Calculated properties

r2SCAN gives monoclinic Eu2ZnIn3 [#8] a D(E) averaged from about 0.4 eV below to about 0.4 eV above EF of 1.920 states/eV per atom, a degree of spin polarisation around EF of 82.65 %, a highest spin moment of any atom of 6.926 Bohr magnetons and a mixing enthalpy with respect to Imma EuIn2 and Imma EuZn2 of -19.90 meV per atom.
MS-B86bl gives Mg substituting for Co in Heusler NbCo2Al [Fm-3m] (12.5% Mg) a D(E) averaged from about 0.4 eV below to about 0.4 eV above EF of 0.234 states/eV per atom, a degree of spin polarisation around EF of 66.21 %, a total spin magnetic moment of the cell of 6.974 Bohr magnetons and a highest spin moment of any atom of 1.303 Bohr magnetons.
PBEsol+U predicts that Gd_Ti in gamma TiAl (1 in 16) has a D(E) averaged from about 0.4 eV below to about 0.4 eV above EF of 0.898 states/eV per atom, a degree of spin polarisation around EF of -0.39 %, a total spin magnetic moment of the cell of 7.597 Bohr magnetons and a highest spin moment of any atom of 7.032 Bohr magnetons.
HSE06 gives neutral V_Mo in tetragonal MoCuAl4 [#139] (24-atom cell) a D(E) averaged from about 0.4 eV below to about 0.4 eV above EF of 0.280 states/eV per atom.
PBEsol predicts that neutral Sb_Ti in trigonal ordered Zr0.75Ti0.25Sb0.5As0.5 [#156] (32-atom cell) has a D(E) averaged from about 0.4 eV below to about 0.4 eV above EF of 0.395 states/eV per atom.
PBEsol gives neutral V_Ti in hexagonal Ti2TaZn6 [#191] (27-atom cell) a D(E) averaged from about 0.4 eV below to about 0.4 eV above EF of 0.677 states/eV per atom.
AM05 predicts that neutral Ga_Mg in rhombohedral Ca2Mg3Ga [#166] (24-atom cell) has a D(E) averaged from about 0.4 eV below to about 0.4 eV above EF of 0.599 states/eV per atom.
HSE06 gives hexagonal Sc2Ni3Zn [#194] a D(E) averaged from about 0.4 eV below to about 0.4 eV above EF of 0.461 states/eV per atom.
vdW-DF3-opt2 predicts that B_C (site 1 of 2) in beta-Nb2C (4.17% B) has a D(E) averaged from about 0.4 eV below to about 0.4 eV above EF of 0.519 states/eV per atom.
OFR2 predicts that trigonal ordered Hf0.5Zr1.5SnN [#156] (remark: doubtful) has a D(E) averaged from about 0.4 eV below to about 0.4 eV above EF of 0.476 states/eV per atom.
GFN1-xTB (tight binding) gives B3NPAs [Cm] a D(E) averaged from about 0.4 eV below to about 0.4 eV above EF of 0.121 states/eV per atom.
r2SCAN predicts that Ti_V in tetragonal Hf2VIn [#123] (1 in 8) has a D(E) averaged from about 0.4 eV below to about 0.4 eV above EF of 1.057 states/eV per atom.
rSCAN gives monoclinic Pt2In3 [#12] a D(E) averaged from about 0.4 eV below to about 0.4 eV above EF of 0.227 states/eV per atom.
optPBE-vdW gives W_Hf (site 1 of 2) in tetragonal CaHf3Pd12 [#123] (1 in 6) a D(E) averaged from about 0.4 eV below to about 0.4 eV above EF of 0.333 states/eV per atom.
HSE06 gives neutral V_Sn in tetragonal CuSnSb2 [#122] (32-atom cell) a D(E) averaged from about 0.4 eV below to about 0.4 eV above EF of 0.420 states/eV per atom.
r2SCAN gives Bi_Ti (site 2 of 2) in D024 TiPd3 (1 in 12) (remark: doubtful: the average over energy may be far from the value at the Fermi level itself, and can even change the other way) a D(E) averaged from about 0.4 eV below to about 0.4 eV above EF of 0.415 states/eV per atom.
PBEsol gives neutral In_As (site 2 of 3) in triclinic In6As5Sb [#2] (24-atom cell) a D(E) averaged from about 0.4 eV below to about 0.4 eV above EF of 0.435 states/eV per atom.
r2SCAN gives tetragonal Mn2Au3Al [#99] a D(E) averaged from about 0.4 eV below to about 0.4 eV above EF of 0.296 states/eV per atom, a degree of spin polarisation around EF of -7.05 % and a highest spin moment of any atom of 4.287 Bohr magnetons.
r2SCAN+D3(BJ) predicts that HfTe3 [P-1] has a D(E) averaged from about 0.4 eV below to about 0.4 eV above EF of 0.278 states/eV per atom.
rev-vdW-DF2 gives Au_Pt in monoclinic PtNiGe2 [#11] (25% Au) a D(E) averaged from about 0.4 eV below to about 0.4 eV above EF of 0.374 states/eV per atom.
LDA predicts that tetragonal ordered CdSn0.5Si0.5As2 [#121] has a D(E) averaged from about 0.4 eV below to about 0.4 eV above EF of 0.177 states/eV per atom.
HSE06 gives neutral V_In in cubic Zr6AgIn [#200] (32-atom cell) a D(E) averaged from about 0.4 eV below to about 0.4 eV above EF of 0.812 states/eV per atom.
r2SCAN+rVV10 gives neutral V_Co in tetragonal CoGa4Al [#140] (24-atom cell) a D(E) averaged from about 0.4 eV below to about 0.4 eV above EF of 0.337 states/eV per atom.
r2SCAN gives Hf_Y in tetragonal Y2ScTe2 [#127] (1 in 12) a D(E) averaged from about 0.4 eV below to about 0.4 eV above EF of 0.841 states/eV per atom.
PBEsol gives trigonal Sr3TiAl2O9 [#164] (remark: doubtful: the average over energy may be far from the value at the Fermi level itself, and can even change the other way) a D(E) averaged from about 0.4 eV below to about 0.4 eV above EF of 0.556 states/eV per atom.
SCAN+rVV10 predicts that a neutral C interstitial in W5Mo7 [P2/m] (24-atom cell) has a D(E) averaged from about 0.4 eV below to about 0.4 eV above EF of 0.567 states/eV per atom.
HSE12s gives tetragonal Nb3Co2Cu [#123] a D(E) averaged from about 0.4 eV below to about 0.4 eV above EF of 0.818 states/eV per atom.
HSE06 gives neutral V_C (site 4 of 6) in monoclinic ordered Ge0.5Si3Sn0.5C3 [#8] (28-atom cell) a D(E) averaged from about 0.4 eV below to about 0.4 eV above EF of 0.075 states/eV per atom.
HSE06 predicts that Au_Pt in hexagonal Ru4Pt [#194] (25% Au) has a D(E) averaged from about 0.4 eV below to about 0.4 eV above EF of 0.723 states/eV per atom.
PBEsol predicts that Ge_Al (next to 8 Al and 4 Mg) in orthorhombic MgAl2 [#70] (1 in 16) has a D(E) averaged from about 0.4 eV below to about 0.4 eV above EF of 0.421 states/eV per atom.
r2SCAN+SOC predicts that Ge_Si in hexagonal YCuSi [#194] (1 in 8) has a D(E) averaged from about 0.4 eV below to about 0.4 eV above EF of 0.408 states/eV per atom.
r2SCAN+rVV10 gives Fe_Ga in trigonal V8Ga2C3N3 [#164] (16.7% Fe) (remark: doubtful) a D(E) averaged from about 0.4 eV below to about 0.4 eV above EF of 0.549 states/eV per atom, a degree of spin polarisation around EF of 8.12 %, a total spin magnetic moment of the cell of 2.733 Bohr magnetons and a highest spin moment of any atom of 3.058 Bohr magnetons.